Computed values

α-cristobalite SiO2(101) with 4.9 Q³ silanols/nm², Ga atom (bonded to 3 C, and to O of the surface) of intact adsorbed GaEt3, adsorbed at an areal density of 0.61/nm² by r2SCAN ΔSCF on r2SCAN+rVV10 geometries (remark: its lab check passed, but had no case like this; its calibration, in a metal, may not carry over) => Ga 2p3/2 core ionization energy (relative to the vacuum level of the surface with no adsorbate, calibrated using one experimental peak) 1121.63 eV
GaN (10-10) face with all top gallium sites singly occupied by OH and all top nitrogen sites singly occupied by hydrogen, surface Ga atom (bonded to 4 N; 2.6 Å below the surface's top heavy atom; one of 6 alike) by r2SCAN ΔSCF on r2SCAN+rVV10 geometries (remark: its lab check passed, but had no case like this; its calibration, in a metal, may not carry over) => binding energy E_b of the gallium 2p3/2 level with respect to the vacuum level on a scale anchored to one measured peak 1122.35 eV
clean GaP(110) by HSE06 ΔSCF on r2SCAN+rVV10 geometries (remark: its calibration, in a metal, may not carry over) => Ga 2p3/2 core-electron binding energy (CEBE) in the slab interior at ~4 Å depth, referred to vacuum and anchored to one measured line 1122.05 eV
bare a-InGaZnO4 surface, surface Ga atom (bonded to 4 O, and to F of the adsorbate; 2.2 Å below the adsorbate-free surface's top heavy atom) beside intact adsorbed SiF4, adsorbed at an areal density of 0.86/nm² by HSE06 ΔSCF on r2SCAN+rVV10 geometries (remark: its lab check passed, but had no case like this; one small patch, and a learned potential made the glass; its calibration, in a metal, may not carry over) => Ga 2p3/2 core ionization energy (relative to the vacuum level of the surface with no adsorbate, calibrated using one experimental peak) 1124.00 eV